Calculations on Ba₅In₅Si (space group P6̄m2) with r²SCAN yield a barium 5p occupation number per atom of 6.0, a band center ε_5p − EF of occupied Ba states of -14.22 eV, an indium 5s occupation number per atom of 1.3, a band center ε_5s − EF of occupied In states of -5.24 eV, an indium 5p occupation number per atom of 2.6 and a band center ε_5p − EF of occupied In states of -2.17 eV.